DFT results

Compound  Theory  Remark  Result
Cu Σ5(310) GB with O inserted into cavity 1  DFT (r2SCAN)  -  grain boundary expansion 0.730 Å; resistance-area product 0.947 fΩ m²
As-for-Si substitution in layer 1 of a-Ni$_{0.50}$Si$_{0.50}$/Si interface sample 3 (site 4, NN: 1 Ni + 4 Si)  DFT (r2SCAN)  -  volume increase due to the dopant 2.87 Å³; energy change remaining after removal of the dopant 0.00061 eV; absolute residual volume change after dopant removal 0.17 Å³
B for Si in plane 2 (site 1, with 4 Si as neighbours) at a contact of amorphous Ti0.50Si0.50 on Si, sample 14  r2SCAN (our DFT code, on VASP's structure)  -  ΔE$_{seg}$ (bulk reference) -0.65 eV; change in electron Schottky barrier height 0.158 eV
(10$\bar{1}$1) grain boundary in ruthenium with oxygen occupying interstitial position 2  DFT (r2SCAN)  -  segregation energy per point defect -1.55 eV; γ$_{GB}$ -1.31 J/m^2; grain boundary expansion 0.640 Å; resistance-area product 0.57 fΩ m²
Cu Σ5(310) GB with C inserted into cavity 3  LDA (SIESTA, on a learned potential's structure, single-ζ)  -  resistance-area product 0.625 fΩ m²
amorphous Ti$_{0.50}$Si$_{0.50}$ contact on Si (wide sample 5) with P in place of the Si atom at site 19 in the film (adjacent to 7 Ti and 2 Si)  HSE06 (VASP, unrelaxed)  -  ΔE$_{seg}$ (bulk reference) -0.83 eV; change in electron Schottky barrier height -0.006 eV
Ga for Si in plane 1 (site 5, with 2 Ti and 3 Si as neighbours) at a contact of amorphous Ti0.50Si0.50 on Si, wide sample 9  r2SCAN (VASP, unrelaxed, cutoff ev: 500, datasets: semicore)  -  ΔE$_{seg}$ (bulk reference) -1.01 eV; change in electron Schottky barrier height 0.061 eV
F$_{3}$Si-CH$_{2}$CH$_{2}$F (C$_{2}$H$_{4}$ elimination)  MP2 (PySCF)  -  activation barrier 1.272 eV
a Σ9(221) grain boundary in Cu with S for its roomy atom, in a 2-fold cell  DFT (r2SCAN)  -  segregation energy per point defect -0.63 eV; γ$_{GB}$ 0.61 J/m^2; grain boundary expansion 0.597 Å
Ga dopant occupying the Ge position at site 1, next to 5 Ti and 1 Ge, within amorphous Ti$_{0.50}$(Si,Ge)0.50 in contact with Si$_{0.5}$Ge$_{0.5}$ (sample 13)  HSE06 + spin-orbit coupling  -  ΔE$_{seg}$ (bulk reference) -0.89 eV; change in electron Schottky barrier height -0.08 eV
O/Co/Co/Cu(111)  BEEF-vdW (VASP, free layers: 3, k points: 12, layers: 6)  -  O adsorption energy at 1/4 ML coverage -2.46 eV
Sb_Si defect at film site 1 of Si/a-Ti$_{0.50}$Si$_{0.50}$ interface sample 10 (coordination environment: 1 Ti, 3 Si)  DFT (r2SCAN)  -  volume increase due to the dopant 4.31 Å³; energy change remaining after removal of the dopant 0.00072 eV; absolute residual volume change after dopant removal 0.014 Å³
oxygen on Th(111) at -3% strain  BEEF-vdW (VASP, free layers: 2, k points: 12, layers: 4, spin orbit: False)  may be unconverged  ΔWF at 1/4 ML coverage 0.05 eV
Mo Σ13(320) GB with the atoms at its large-volume site and its small-volume site removed  r2SCAN (our DFT code, on a learned potential's structure, mesh ang: 32)  -  segregation energy per point defect -1.82 eV; γ$_{GB}$ 3.112 J/m^2
O on W(110) under -2% strain  HSE06 (our DFT code, free layers: 4, layers: 7)  -  O adsorption energy at 1/4 ML coverage -4.12 eV; energy of adsorption of additional oxygen from 1/4 up to 1/2 monolayer coverage -4.08 eV; ΔWF at 1/4 ML coverage -0.05 eV
Ru(11$\bar{2}$3) GB  DFT (r2SCAN)  -  γ$_{GB}$ 1.87 J/m^2; grain boundary expansion 0.291 Å; resistance-area product 0.654 fΩ m²
W Σ9(114) GB + B (interstitial, site 1)  HSE06 (our DFT code, on a learned potential's structure, coarse mesh)  -  segregation energy per point defect -4.19 eV; γ$_{GB}$ -0.34 J/m^2
Σ = 7 (123) CSL boundary in molybdenum (cell multiplied by 2) with S inserted at interstitial position 1 and O in place of the tightly packed Mo atom  LDA (Quantum ESPRESSO, on a learned potential's structure, mesh ang: 32)  -  segregation energy per point defect -2.02 eV; γ$_{GB}$ 0.3 J/m^2
Σ3(112) molybdenum grain boundary with sulfur segregated to interstitial site 1  PET-MAD (a learned potential)  -  segregation energy per point defect -1.23 eV; γ$_{GB}$ -1.03 J/m^2; grain boundary expansion 1.06 Å
the insertion of GaH into H3SiH2Si-NH2  CCSD(T) at the basis limit  -  insertion barrier ΔE‡ 59.74 kJ mol⁻¹; energy of reaction -96.02 kJ mol⁻¹
oxygen on Pd_ML/Ru(0001) exposed to 30 L O$_{2}$ at 400 K  kinetic Monte Carlo on BEEF-vdW (VASP)  -  oxygen surface coverage 0.00 ML
oxygen on Ru_ML/Re(0001) exposed to 30 L O$_{2}$ at 400 K  the mean of r2SCAN and BEEF-vdW  a saddle wasn't confirmed  differential E$_{ads}$(O) at final coverage -1.99 eV; mean adsorption energy of oxygen -2.49 eV
a Σ11(332) grain boundary in Mo with C for its tight atom  DFT (r2SCAN)  -  grain boundary expansion 0.447 Å; resistance-area product 0.792 fΩ m²
a-Ti$_{0.50}$(Si,Ge)0.50/Si$_{0.5}$Ge$_{0.5}$ contact sample no. 10 with C_Ge at film site no. 11 (6 Ti + 2 Si coordination)  a tunnelling model on HSE06 + spin-orbit coupling  -  log₁₀ of contact resistivity ρ$_{c}$ in Ω-cm² -9.03